Crystal; Case; Functional; Remark; Length of the Br–Si bond [Å]; r(Br_ads–Rh_surf) [Å]; Perpendicular height above the outermost heavy atom of the adsorbate-free substrate [Å]
uncovered (111) face of rhodium; "Br atom (bonded to Si, and to Rh of the surface; one of 3 alike) of intact adsorbed SiBr4, adsorption density 1.01 nm⁻²"; r2SCAN+rVV10; at best metastable, as a reacted form is lower; 2.24; 2.64; 2.7